DFT results

crystal  case  functional  remark  result
P42/nmc tetragonal Hf0.25Zr0.75O2, Ca on 6.25% of cation sites, compensating O vacancies on 3.12% of O sites  stress-free, one quasi-random Zr23Hf7Ca2O62 cell  r²SCAN+rVV10  the tetragonal cell is distorted, and is tetragonal only on average  average effective coordination number of Ca 6.7; d_mean(Ca), bond length 2.358 Å; average effective coordination number of Zr 6.7; d_mean(Zr), bond length 2.152 Å; average effective coordination number of Hf 6.6; d_mean(Hf), bond length 2.126 Å
ZrO2 (polar orthorhombic, No. 29) doped with Ca and Mo on 6.25% and 6.25% of the cation sites respectively  stress-free, one quasi-random Zr28Ca2Mo2O64 cell  r²SCAN+rVV10  -  average effective coordination number of Ca 6.7; d_mean(Ca), bond length 2.301 Å; average effective coordination number of Zr 6.6; d_mean(Zr), bond length 2.141 Å; average effective coordination number of Mo 5.9; d_mean(Mo), bond length 1.953 Å
t-phase Hf0.5Zr0.5O2 (space group P42/nmc) with 3.12 cation% Ca and 3.12 cation% W  stress-free, one quasi-random Hf15Zr15CaWO64 cell  r²SCAN+rVV10  -  average effective coordination number of Ca 7.7; d_mean(Ca), bond length 2.342 Å; average effective coordination number of Hf 6.6; d_mean(Hf), bond length 2.137 Å; average effective coordination number of Zr 6.6; d_mean(Zr), bond length 2.149 Å